{"compound": "Mg2ScN", "space_group": "R-3m", "system": "on the lattice of Mg2InN", "method": "r²SCAN", "compression modulus [GPa]": 74}